DFT results

substitutional Y_Zr defect at the (100) 180° domain wall of Pca2_1 ZrO<sub>2</sub>, with the tetragonal pattern reversed and the polar layers in register, charge -1, defect at (0, 0, 0) of the non-polar parent's cell, one defect per 51 Å² of wall, wall moving with oxygen crossing the cation plane by r2SCAN on r2SCAN+rVV10 geometries (remark: not checked against measurements; uncorrected for its images' field, which can attract the wall) → easier-direction activation barrier for a domain-wall step across the defect 0.033 eV, barrier to the wall stepping through the defect in the less favorable direction 0.170 eV, overall energy barrier for the domain wall to pass the defect, easier direction 0.192 eV, largest overall uphill energy for the domain wall to get past the defect, harder of the two directions 0.204 eV
m-phase ZrO<sub>2</sub> (P21/c) containing indium at 12.5% and niobium at 12.5% of all cations, unstressed, disorder represented by a single Zr<sub>24</sub>In<sub>4</sub>Nb<sub>4</sub>O<sub>64</sub> quasirandom cell by GGA-PBEsol (remark: not checked against measurements) → minimum pseudocubic lattice parameter 5.115 Å, pseudocubic lattice parameter b<sub>pc</sub>, with a<sub>pc</sub> ≤ b<sub>pc</sub> ≤ c<sub>pc</sub> 5.198 Å, longest pseudocubic lattice parameter 5.292 Å
InGaZnO<sub>4</sub> in a low-density amorphous state at 5.24 g/cm³, Zn atom (neighbours O at 1.87, 1.96 and 2.06 Å; H at 1.65 Å; nearest metal Ga at 2.76 Å; 1.65 Å from the defect) at an O vacancy holding one H (charge +1; as H on metal; the missing O was bonded to 2 In and 2 Zn; nearest metals Zn at 1.7 Å, In at 2.3 Å, Zn at 2.4 Å, In at 2.8 Å and Zn at 4.3 Å) by HSE06 ΔSCF on r2SCAN geometries (remark: not checked against measurements; a learned potential made the glass; includes a lasting rearrangement of the glass; without the cell's charged background, about 0.2 eV higher per unit of positive charge) → Zn 2p core-level binding energy shift relative to the Zn average in the defect-free film 0.45 eV
3C-silicon carbide (F-43m), Pd at the Si position, 1×10²⁰ cm⁻³ of defects in the +2 charge state, neglecting phonon-carrier scattering by PBEsol (partly with r2SCAN force constants) + T-matrix and Boltzmann transport (remark: the same calculation in r2SCAN missed its lab check on dopants that give free carriers; may not be converged in the phonon mesh; from a small supercell, whose images affect the defect strongly) → lattice thermal conductivity κ<sub>L</sub> at 300 K in the mass-only approximation for defect scattering 203 W/mK
cyclo[C(CH)CCCCHCH]_ad + O_ad → cyclo[C(C)CCCCHCH]_ad + OH_ad on the (10-15) surface of Ru by rev-vdW-DF2 (remark: not checked against measurements) → ΔE<sub>r</sub> (each adsorbed species calculated separately) 0.40 eV
aq. HO<sub>2</sub>⁻ oxidation of SiH(GeH<sub>3</sub>)(SiH<sub>3</sub>)-GeH<sub>3</sub> (Si-Ge bond, cluster model for SiGe), 3 extra explicit H2O, [etchant] = 1 M, multistep oxidation pathway by PBE0-D3(BJ)/SMD//B3LYP-D4 (remark: this method missed its lab check; the change with temperature is unreliable; ωB97M-V's barriers for Ge and SiGe are far above those from measured etch rates) → log₁₀(k<sub>TST</sub>/s⁻¹) per bond (80 °C, [etchant] = 1 M) 4.5
bare m-HfO<sub>2</sub>(001) in a rearranged geometry after 1:2 exchange of oxygen for fluorine at 8.5 O sites/nm², surface unit cell of 1.05 nm² by r2SCAN+rVV10 (remark: a rebuilt layer, which a real surface needn't reach; from a provisional projection) → avg. ICOHP (Hf–O back bonds, intact), before modification, surface Hf binding 4 added F -4.25 eV, post-modification mean ICOHP of surviving back bonds to O at surface Hf bonded to 4 added F -4.19 eV
surface reaction MoOBr<sub>4</sub>_ads → MoOBr<sub>3</sub>_ads + Br_ads on single-crystal Mo(321) by harmonic transition-state theory on RPBE//rev-vdW-DF2 → log10 of the forward rate constant in s⁻¹ at 200 °C 12.3, log10 of the forward rate constant in s⁻¹ at 300 °C 12.3, log10 of the forward rate constant in s⁻¹ at 400 °C 12.3, log10(k<sub>rev</sub>/s⁻¹) at 300 °C, per site at unit coverages -8.9, log10 of the reaction probability per gas-surface collision at 300 °C 0.0
(2×1)-reconstructed Si<sub>0.5</sub>Ge<sub>0.5</sub>(100) with each dimer atom capped by one H, reaction Ge-H* + BuSH → Ge-SBu* + H2 (BuSH = butanethiol), 1.22 nm² surface unit cell by optB88-vdW//r2SCAN+rVV10 (remark: r2SCAN+rVV10 missed its lab check on barriers; one random arrangement of the alloy) → activation barrier relative to the adsorbed state 1.48 eV, E<sub>TS</sub> relative to the separated reactants 0.97 eV
an isolated pair of neutral Ti and Tl atoms, lowest electronic state found, relative to the separate atoms by scalar-relativistic LDA (remark: not checked against measurements) → interaction potential at an internuclear distance of 0.7 Å 748.6 eV, interaction potential at an internuclear distance of 0.8 Å 445.4 eV, interaction potential at an internuclear distance of 0.9 Å 276.1 eV
amorphous InGaZnO_x (In/Ga/Zn molar ratio 1/3/6), O atom (neighbours Ga at 1.84 Å (which has 4 O), Ga at 1.87 Å (4 O), In at 2.09 Å (5 O)), pristine, quenched model 2, 1 eV broadening, energies calibrated against the measured ZnO peak by r2SCAN with half a core hole (remark: not checked against measurements; a learned potential made the glass) → cross section at the 1st of 3 maxima in the O K-edge NEXAFS spectrum 0.78 Mb, O K-edge XAS intensity at the top of peak 2 of 3 (as a cross section) 1.44 Mb, O K-edge XANES peak cross-section (peak 3 of 3) 0.39 Mb
N(CH<sub>3</sub>)<sub>2</sub>* on the Ni-terminated δ-Ni<sub>2</sub>Si(100) surface (axes b < a < c) by r2SCAN+rVV10//rev-vdW-DF2 (remark: the same calculation in rev-vdW-DF2 missed its lab check) → formation energy relative to CH<sub>4</sub>(g), NH<sub>3</sub>(g) and H<sub>2</sub>(g) 1.08 eV
ZrO<sub>2</sub> in the tetragonal P42/nmc phase with 6.25% silicon substitution on the cation sublattice, in-plane lattice fixed to the polar phase's (111) plane at 0% biaxial strain, most stable orientation of this phase, one Zr<sub>30</sub>Si<sub>2</sub>O<sub>64</sub> special quasirandom structure by r2SCAN+rVV10 → average Z*<sub>Born</sub>(Si) 3.87 e, average Z*<sub>Born</sub>(Zr) 5.39 e, average Z*<sub>Born</sub>(O) -2.65 e
a shorted capacitor of tetragonal (P4mm) BaTiO3 (001) between Ru-ended RuAl(001) electrodes, 17 cation planes thick, ending in BaO, CsCl-type RuAl strained to fit the film, abrupt single-domain model by LDA on r2SCAN+rVV10 geometries (remark: not checked against measurements; the electrode is strained by up to 5.9%; carriers spilled into the film in r2SCAN+rVV10, so barriers and fields reflect a pinned band edge, not the interface) → out-of-plane electric field E<sub>z</sub> inside the film (negative if antiparallel to P) -0.5 MV/cm
the second transition state in the aqueous oxidation of the Si-H bond of Si(NH2)3-H (a cluster model of hydrogen-rich nitride or polysilazane) by HO2⁻, 3 further explicit waters, etchant at 1 mol/L, multistep oxidation; at this point: H-O forms, Si-H breaks, O-O breaks and H transfer by B3LYP-D4/C-PCM → Si–H distance to the leaving group 1.640 Å, magnitude of the imaginary wavenumber 680 cm-1
α-cristobalite SiO<sub>2</sub>(101) at a surface fluorine coverage of 4.9 nm⁻², C atom (bonded to H and 2 C; one of 3 alike) of intact adsorbed pyridine, θ = 0.61 nm⁻² by r2SCAN ΔSCF on r2SCAN+rVV10 geometries (remark: not checked against measurements) → core-level C 1s binding-energy shift (relative to C bonded to H and 2 C in gaseous pyridine, 1.39 and 1.39 Å from its heavy neighbours) 0.99 eV, initial-state part of the C 1s shift (relative to C bonded to H and 2 C in gaseous pyridine, 1.39 and 1.39 Å from its heavy neighbours) 1.65 eV, final-state (screening) part of the C 1s shift (relative to C bonded to H and 2 C in gaseous pyridine, 1.39 and 1.39 Å from its heavy neighbours) -0.66 eV